Calculated properties

Task: estimate the DFT (PBEsol) result for Sr$_2$Au$_4$ZnAl$_3$ in P$\bar{4}$m2.
Answer: N(E) within ~0.4 eV of E$_F$ 0.499 states/eV per atom, Voigt–Reuss–Hill shear modulus 15.64 GPa, Hill-averaged Young's modulus 44.00 GPa, elastic stiffness c11 109.6 GPa, elastic stiffness c12 44.22 GPa and elastic stiffness c13 81.13 GPa

Q: What does hybrid DFT (HSE06) give for Fe$_6$Co$_4$PdNi in P4mm (remark: doubtful: the cell isn't fully relaxed)?
A: The N(E) within ~0.4 eV of E$_F$ is 0.271 states/eV per atom, the spin polarisation near the Fermi level is -14.00 % and the maximum spin magnetic moment on a single atom is 3.537 Bohr magnetons.

Task: estimate the vdW-DF2 result for the (11-20) surface of Zr4C2SbS in P-6m2 (8.5 Å film) (remark: doubtful: it includes the strain energy of another functional's geometry).
Answer: specific surface energy 1.58 J/m2

Task: estimate the DFT (r2SCAN) result for a substitutional tantalum impurity at the niobium site in a sheet of NbSn$_3$S$_8$ (1 out of 4).
Answer: energy of substitution -0.19 eV